DFT results

compound & symmetry & method & strongest IR peak position [1/cm] & intensity of the strongest IR band [km/mol] & total integrated IR intensity [km/mol] & maximum polar-mode LO frequency ω$_{LO}$ [1/cm] \\
\hline
B$_{4}$CuLi$_{6}$O$_{10}$ & #2 & r²SCAN and HSE06 & 1369 & 3527 & 13683 & 1559 \\
orthorhombic BaCu$_{2}$Se$_{2}$ & - & r²SCAN & 151 & 168 & 708 & 193 \\
Ba$_{3}$MgO$_{6}$Rh & #167 & PBEsol+U & 521 & 2229 & 7963 & 601 \\
CsMnO$_{12}$P$_{4}$ & #4 & r²SCAN+U and HSE06 & 923 & 1927 & 13945 & 1351 \\